Crystal; Space group; System; Theory; Remark; Result
Na3Cs2Br5; No. 12; -; DFT (PBEsol); -; mean atomic volume 34 Å3/atom
Nb2HfB4; No. 71; (100) surface, d_slab = 7.9 Å; DFT-LDA; doubtful: it includes the strain energy of another functional's geometry; surface formation energy 3.8 J m⁻²
K2Pd2CoS4; Fmmm; -; PBEsol+DMFT; -; calculated energy gap 0.5 eV
VTiO4; -; (010) film, film thickness ca. 8 Å, Miller indices {100} in the underlying tetragonal lattice, Se substitution at the outermost O positions; HSE06 hybrid DFT; -; maximum site-projected spin moment 0.840 μB
Zn3HgS3Te; No. 160; neutral v(S) (site 3 of 3), 32-atom cell, chemical potentials of the pure elements; DFT (PBEsol); doubtful; E_f 3.7 eV
RuVTi; No. 107; W(Ti), site fraction 1/9; r2SCAN meta-GGA; -; energy of substitution 0.8 eV
CuYP; No. 109; Ca(Y), site fraction 1/10; r2SCAN meta-GGA; -; "unit-cell parameter a 3.929 Å; cell length c 13.68 Å; average distance from the impurity site to the 12 nearest atoms 3.028 Å; volume change per atom 0.414 %"
Rh3Ir; No. 139; Mn(Rh) (site 1 of 2), site fraction 1/24; HSE06 hybrid DFT; -; "density of states N(E) averaged over approximately EF ± 0.4 eV 0.792 states/eV per atom; spin polarisation of the electronic states near the Fermi level -1.57 %; maximum site-projected spin moment 4.192 μB"